With SG4, we obtain for La2Zr2BiSb (Fmm2) a volume of 27.6 Å^3/atom.
With r²SCAN, we obtain for neutral Se(i) in Sn2SSe2Te (C2/m) (24 atoms per supercell) a computed occupied-unoccupied gap of 0.000 eV.
With PBEsol, we obtain for Hf6VZn5 (Cmmm) a minimum optical phonon frequency ω_min at the Γ point (imaginary modes negative) of 39.48 cm⁻¹.
Calculations on La3Pt2Si4 (C2/m) with r²SCAN yield a DOS within ~0.4 eV of E_F of 0.542 states/eV per atom.
With r²SCAN+SOC, we obtain for neutral V(Ba) in BaPdP (P-6m2) (24-atom supercell, referenced to the pure elements) a formation energy E_f of 4.43 eV.
Calculations on a neutral I vacancy (next to 2 K, 3 Rb and 1 Tl) in Rb2KTlI4 (P2/m) (32-atom cell) with PBEsol yield a computed widest gap in the density of states around E_F of 2.652 eV and a computed occupied-unoccupied gap of 0.423 eV.
Calculations on Fe4Ni3Pt3Cu2 (I4/mmm) with SevenNet-0 (machine-learned potential) (remark: doubtful: it relaxed to a cell whose proportions differ from the given one's by over 8%) yield an arithmetic mean of the Voigt and Reuss shear moduli of 34.90 GPa, a VRH Young's modulus of 96.27 GPa, a Γ-point frequency of the computational cell's topmost phonon branch of 238.8 cm⁻¹, a ΔE_mix vs. P4/mmm Fe2Ni3Cu and P4/mmm Fe2Pt3Cu of 18.35 meV atom⁻¹, a Hill-averaged Poisson ratio of 0.379 and a speed of sound (longitudinal, polycrystalline) of 3.852 km/s.
Calculations on NiSbTe(001) surface (P2_13) (9.4-Å-thick slab) with r²SCAN+rVV10 yield a WF of 4.57 eV.
Calculations on Ti(Al) in CuAlCl4 (I-4) (sublattice concentration 1/5) with PBEsol yield a cell length a of 5.476 Å, a lattice constant c of 9.981 Å, an average of the 4 shortest interatomic distances from the doping site of 2.270 Å and a ΔV/V (per-atom volumes) of 1.218 %.
With HSE06, we obtain for CaMnAsH (P4/nmm) a DOS within ~0.4 eV of E_F of 0.162 states/eV per atom, a spin polarisation near the Fermi level of -0.78 % and a largest local spin magnetic moment μ_spin of 4.393 μB.
Calculations on Nb substituting for Mo in Ti3MoRuCo (P4mm) (1 in 4) with optB86b-vdW (remark: doubtful: it includes the strain energy of another functional's geometry) yield an energy of substitution of 0.41 eV.
Calculations on Sr6Au9Ag3Al11Cd (P2) with PBEsol yield a DOS within ~0.4 eV of E_F of 0.472 states/eV per atom.
Calculations on Y substituting for Rh in TiRh3 (Pm-3m) (1 in 24) with r²SCAN+SOC (remark: doubtful: it includes the strain energy of another functional's geometry) yield an energy of substitution of 1.01 eV.
Calculations on W(V) in tetragonal scheelite BiVO4 (sublattice concentration 1/4) with r²SCAN+rVV10 yield a net spin magnetization integrated over the cell of 1 μB and a largest local spin magnetic moment μ_spin of 0.361 μB.
With r²SCAN, we obtain for Zr3Pt3ZnGa2 (Amm2) a computed energy gap of 0.00 eV.
With r²SCAN+D3(BJ), we obtain for neutral V(I) in a sheet of YInI6 (32 atoms per supercell) an electron affinity χ of 4.75 eV.